Calculated properties

formula & case & functional & remark & result \\
\hline
a-InZnO (In:Zn = 2:1) & O atom (bonded to 2 In and 2 Zn; 3.31 Å from the defect) at interstitial H (charge -1; as a hydroxyl; nearest metals Zn at 2.4 Å, In at 2.5 Å, Zn at 2.6 Å, In at 2.8 Å and In at 3.1 Å) & HSE06 on r²SCAN geometries & such values missed their lab check; a learned potential made the glass; metals trap two of the electrons, and in HSE06 such forms are almost never as stable as charge +1; includes a lasting rearrangement of the glass & nuclear quadrupole coupling constant C_Q of ¹⁷O 2.47 MHz \\
gaseous HNO & name: nitroxyl & binary-encounter-Bethe (BEB) theory on G0W0 levels//ωB97X-D3(BJ) & this method missed its lab check & total electron ionization (EI) cross-section maximum 3.60 Å² \\
aqueous conversion of [VO(H3SiO4)2(H2O)3]⁺ (distorted octahedral, singlet, ligand bound by 2 O, protonated at O ×6) to [VO(H3SiO4)2(H2O)2]⁺ (square pyramidal, singlet, ligand bound by 2 O, protonated at O ×6) & balanced by liquid water; ligand, in any protonation state: silicate & r²SCAN-D4/SMD//B3LYP-D4 with no outer waters & not checked against measurements & standard-state Gibbs free energy change (25 °C) 16.4 kJ mol⁻¹ \\
amorphous HfO2 surface at a coverage of 6.7 OH per nm² & C atom (in C9H17N2Zr; bonded to H, 2 C and Zr; one of 5 alike) of the adsorbed product of the step O-H* + ZrCp(NMe2)3 → O-Zr(C5H5)(NMe2)2* + HNMe2, adsorbed at a surface density of 0.84 × 10¹⁴ per cm² & PBEsol ΔSCF on r²SCAN+rVV10 geometries & not checked against measurements; one small patch, and a learned potential made the glass; the product may have lower forms & core-level shift of C 1s relative to C bonded to H, 2 C and Zr in gaseous ZrCp(NMe2)3 -0.92 eV \\